Simulation summary

Task: estimate the r2SCAN+rVV10 result for GaIn4N5 (Cmc2_1, no. 36).
Answer: ΔE_f -0.25 eV atom⁻¹

Q: What does DFT (r2SCAN) give for PbTi2SnO6 (R3m)?
A: The ΔE_f is -2.50 eV atom⁻¹.

Q: What does DFT (r2SCAN) give for Ca2Pd2Sn (C2/c, no. 15)?
A: The ΔE_f is -0.82 eV atom⁻¹.

Task: estimate the DFT-PBEsol result for LiN2W (P6_3/mmc, no. 194).
Answer: ΔE_f -0.70 eV atom⁻¹

Task: estimate the r2SCAN+rVV10 result for Ba2ErO6Pa (C2/m, no. 12).
Answer: ΔE_f -3.73 eV atom⁻¹

Task: estimate the r2SCAN+rVV10 result for AsBrCdHg (Pmma, no. 51).
Answer: ΔE_f -0.42 eV atom⁻¹

Task: estimate the r2SCAN+rVV10 result for GaInSe3 (P3m1, no. 156).
Answer: ΔE_f -0.67 eV atom⁻¹

Q: What does hybrid DFT (HSE06) give for cubic La2O3 (Ia-3)?
A: The ΔE_f is -3.53 eV atom⁻¹.
Experiment gives La2O3 (hexagonal, P-3m1) a formation enthalpy of -428.7 kcal/mol (298.15 K).

Task: estimate the DFT (r2SCAN) result for As2LaMn2NaO (P4/nmm, no. 129).
Answer: ΔE_f -1.55 eV atom⁻¹

Q: What does DFT (r2SCAN) give for CoFe4Ge2 (R-3m, no. 166)?
A: The ΔE_f is -0.01 eV atom⁻¹.

Task: estimate the DFT (r2SCAN) result for S2TlY (P6_3/mmc, no. 194).
Answer: ΔE_f -1.74 eV atom⁻¹

Task: estimate the r2SCAN+rVV10 result for Cd4Se3Te (Pmm2, no. 25).
Answer: ΔE_f -0.67 eV atom⁻¹

Q: What does r2SCAN+rVV10 give for Au2SiTe3 (Cmc2_1, no. 36)?
A: The ΔE_f is 0.04 eV atom⁻¹.

Task: estimate the DFT (r2SCAN) result for Nd2O5PdPt (P4_1, no. 76).
Answer: ΔE_f -2.34 eV atom⁻¹

Task: estimate the r2SCAN+U+rVV10 result for F4Ti (I4/mmm, no. 139) (spin-paired calculation).
Answer: ΔE_f -3.54 eV atom⁻¹
As measured, F4Ti (amorphous) has a formation enthalpy of -1649 kJ/mol.

Q: What does DFT (r2SCAN) give for LiO6Pb2Te (R-3, no. 148)?
A: The ΔE_f is -1.29 eV atom⁻¹.

Q: What does DFT (r2SCAN) give for CMg8N4O7TaTi3 (P3m1, no. 156)?
A: The ΔE_f is -2.37 eV atom⁻¹.

Task: estimate the r2SCAN+rVV10 result for H4Mg3O (Cmcm, no. 63).
Answer: ΔE_f -0.91 eV atom⁻¹

Task: estimate the DFT (r2SCAN) result for Sr3In4Ga2As6 (P2/m).
Answer: ΔE_f -0.77 eV atom⁻¹

Q: What does DFT (r2SCAN) give for hexagonal perovskite RbMgH3 (P63/mmc)?
A: The ΔE_f is -0.34 eV atom⁻¹.

Task: estimate the r2SCAN+U result for 1T-Li2NiO2.
Answer: ΔE_f -1.71 eV atom⁻¹

Q: What does DFT (r2SCAN) give for AsBeGaTe (R3m, no. 160)?
A: The ΔE_f is -0.45 eV atom⁻¹.

Task: estimate the hybrid DFT (HSE06) result for HfO6TiTl4 (Amm2, no. 38).
Answer: ΔE_f -1.99 eV atom⁻¹

Q: What does DFT (r2SCAN) give for Ba2Ni2Cu (Cmce)?
A: The ΔE_f is 0.08 eV atom⁻¹.